- a-InGaZnO (In:Ga:Zn = 1:2:1), 18 In atoms, defect-free, melt-quenched sample 7: r²SCAN (remark: not checked against measurements; a learned potential made the glass) standard deviation of per-atom In 1s binding-energy shifts in the initial-state approximation 0.36 eV, lowest initial-state In 1s BE shift relative to the site average -0.48 eV, highest initial-state In 1s binding energy minus the mean for the same atoms 0.70 eV
- monoclinic HfO2 (space group P21/c), F on O's site next to Zr on Hf's site, charge +1, on the O site with 3 Hf at 2.04 to 2.14 Å, atom: F with 2 Hf at 2.15 to 2.18 Å, 1 Zr at 2.30 Å and 6 O at 2.50 to 2.78 Å, part of the defect: r2SCAN ΔSCF (remark: such values missed their lab check, which had only other elements) ΔEB(F 1s) relative to F_O (q = +1) -0.04 eV, initial-state F 1s binding-energy shift with respect to the F_O defect with charge +1 -0.03 eV, final-state contribution to the F 1s core-level shift relative to F on the O site in charge state +1 -0.01 eV
- Al3Ti (space group I4/mmm), migration of the S interstitial, slowest axis ∥ [001]: r2SCAN+rVV10 + harmonic transition-state theory on rescaled r2SCAN geometries and vibrations (remark: not checked against measurements; one saddle of the network is mostly a move of host atoms, with an assumed prefactor; most of the impurity would be trapped at vacancies, so a measured diffusivity would be lower) log10 diffusivity (m²/s, T = 100 °C) -18.9, log10 diffusivity (m²/s, T = 400 °C) -12.6, log10 diffusivity (m²/s, T = 800 °C) -9.6, apparent activation energy of the diffusion coefficient at 400 °C 1.06 eV, log₁₀[D₀/(m² s⁻¹)] at 400 °C -4.6
- the reaction H2O* + O* → 2 OH* on Hf/N-terminated HfN(100): harmonic transition-state theory on optB88-vdW//rev-vdW-DF2 (remark: the same calculation in rev-vdW-DF2 missed its lab check on barriers) log₁₀(k1/s⁻¹), forward step, per site with θ = 1 for each adsorbed reactant, T = 200 °C 9.5, log₁₀(k1/s⁻¹), forward step, per site with θ = 1 for each adsorbed reactant, T = 300 °C 10.0, log₁₀(k1/s⁻¹), forward step, per site with θ = 1 for each adsorbed reactant, T = 400 °C 10.3, log10(k_rev/s⁻¹) at 300 °C, per site at unit coverages -4.6